DFT results

cubic copper in No. 225, random substitution of copper by magnesium, defect-to-lattice-site ratio 25.0:100 by DFT-PBEsol (remark: the lattice partly rebuilt itself on relaxing; a cell changed shape, which a film might not allow) -> typical nearest-neighbour Mg–Mg separation 2.78 angstrom, typical d_NN(Mg→Cu) 2.55 angstrom, typical nearest-neighbour Cu–Cu separation 2.47 angstrom